First-principles data

| formula | space group | case | measured | functional | theoretical E_gap [eV] |
|---|---|---|---|---|---|
| B4C4LiNa3 | P-6m2, no. 187 | - | - | GW (G0W0@r2SCAN) | 0.7 |
| CrGe2LiO6 | C2/c, no. 15 | (001) slab, film 5.1 angstroms in thickness | - | r²SCAN | 1.5 |
| HfPdTi | Pnma, no. 62 | - | - | HSE06 | 0.0 |
| Ru2CoAl3 | P4/nmm | (100) surface, 8.3 Å film | - | HSE06 | 0.0 |
| Cu2Pt3 | P4/m, no. 83 | (110) slab, film 17.2 angstroms in thickness | - | rev-vdW-DF2 | 0.0 |
| Br3CdTl | Pnma, no. 62 | (010) slab, film 4.1 angstroms in thickness | - | HSE06 | 4.7 |
| Ag2NiZn5 | I4/mmm, no. 139 | (100) slab, film 4.0 angstroms in thickness | - | HSE06 | 0.0 |
| Al2InPSb2 | P3m1, no. 156 | (11-20) slab, film 6.4 angstroms in thickness | - | r²SCAN | 0.5 |
| ilmenite CdO3Sn | R-3, no. 148 | - | band gap = 3.07 eV (ilmenite) | r²SCAN | 1.7 |
| HgMg2S4Zn | I-42m, no. 121 | - | - | HISS+SOC | 3.2 |
| Au3In2Pd | C2/m, no. 12 | (100) slab, film 11.9 angstroms in thickness | - | BEEF-vdW | 0.0 |
| AgLaSe3Sr | P21/m, no. 11 | (100) slab, film 7.6 angstroms in thickness | - | r²SCAN | 1.5 |